wurtzite AlN in P63mc, Ca on Al's site next to Hf on Al's site, charge -1, spin 1/2, about C1 symmetry, nucleus: Al with 4 N at 1.89 to 1.92 Å, 2.99 Å from the atom with the most spin by PBEsol on HSE06 geometries (remark: the isotropic part lacks core polarization) => isotropic ²⁷Al hyperfine coupling a 27.4 MHz, axial ²⁷Al hyperfine coupling b (A∥ = a + 2b) 6.32 MHz
theta-aluminum(III) oxide, point defect Hf_Al, charge 0, spin 1/2, on the Al site with 6 O at a mean 1.93 Å, about Cs symmetry, nucleus: Al with 4 O at 1.76 to 1.79 Å, 3.0 Å from the atom with the most spin, mean of 2 alike by PBEsol on HSE06 geometries (remark: the isotropic part lacks core polarization) => isotropic ²⁷Al hyperfine coupling a 30.8 MHz, axial ²⁷Al hyperfine coupling b (A∥ = a + 2b) 5.53 MHz